At the hybrid DFT (HSE06) level, a neutral As vacancy (4-fold site) in NaBe4As3 [P4/mmm] (64-atom cell, from the pure elements) (remark: doubtful: it includes the strain energy of another functional's geometry) shows a defect formation enthalpy ΔH_f of 3.25 eV. At the rev-vdW-DF2 level, a Bi atom occupying an Ir lattice site in trigonal IrGe4 [P3121, trigonal] (sublattice concentration 1/6) (remark: doubtful: it includes the strain energy of another functional's geometry) shows a substitution energy E_sub of 3.00 eV. At the DFT (PBEsol) level, a neutral Ni vacancy defect (site 1 of 2) in hexagonal ZnNi6Ta [P-6m2, hexagonal] (24-site supercell, all Δμ = 0 relative to the elemental phases) shows a defect formation enthalpy ΔH_f of 1.70 eV. At the PET-OMat-S (machine-learned potential) level, the (100) surface of Pb3S2Se [Immm] (4.2 Å film) shows a surface energy per unit area of 0.18 J/m2. According to DFT (LDA), orthorhombic InSc2Y3N6 [Pmm2, orthorhombic] (remark: doubtful: it includes the strain energy of another functional's geometry) has a ΔH_mix relative to YScN2 (Pmmm) and YInN2 (Pmmm) of 13.62 meV per atom. At the hybrid DFT (HSE06) level, Cd substituting for Ca in Ba2CaRuO6 [Fm-3m] (1 in 4) (remark: not the ground state) shows a net spin magnetisation per cell of 8 μ_B and a max. atomic spin moment m_s of 1.394 μ_B. According to DFT (r2SCAN), tetragonal TiZrSi [P4/nmm, tetragonal] has a formation energy from the elements of -0.82 eV per atom. According to PET-OMat-S (machine-learned potential), a neutral As antisite on the Ga site (site 1 of 4) in orthorhombic Ga3NAs2 [Pmm2, orthorhombic] (24-site supercell, all Δμ = 0 relative to the elemental phases) has a defect formation enthalpy ΔH_f of 1.27 eV. According to TASK, trigonal Cd2Pb4Se5Te [P-3m1, trigonal] has a calculated VBM–CBM gap of 1.05 eV. At the HISS level, orthorhombic Hg4CdS2Se3 (100) [Imm2, orthorhombic] (6.4 Å thick) shows a calculated minimum direct band gap of 1.890 eV. According to DFT (r2SCAN), the (100) surface of AgAl [C2/m] (8.2 Å film) has an average nearest-neighbor distance of 2.771 angstrom, a distance between the top and bottom atomic planes of the slab of 6.130 angstrom and a shortest interatomic distance of 2.739 angstrom. At the DFT (LDA) level, tetragonal In4IrCu [P4/mmm, tetragonal] shows a mean density of states in a window of roughly ±0.4 eV centred on E_F of 0.405 states/eV per atom.